Calculated properties

formula, case, theory, remark, binding energy (positive if bound) relative to interstitial H 4.9 Å into the amorphous InGa3Zn2O8 (Fermi level at the VBM of amorphous InGa3Zn2O8) [eV], binding energy (positive if bound) relative to interstitial H 4.9 Å into the amorphous InGa3Zn2O8 (Fermi level at mid-gap of amorphous InGa3Zn2O8) [eV], binding energy (positive if bound) relative to interstitial H 4.9 Å into the amorphous InGa3Zn2O8 (Fermi level at the CBM of amorphous InGa3Zn2O8) [eV]
Ge on Ga's site with added H near the interface of amorphous HfO2 on amorphous InGa3Zn2O8, 3.3 Å into the amorphous InGa3Zn2O8 from interface 1, r2SCAN, one site in one model; includes a wider rearrangement of the stack; not checked against measurements, -0.14, -0.14, -0.14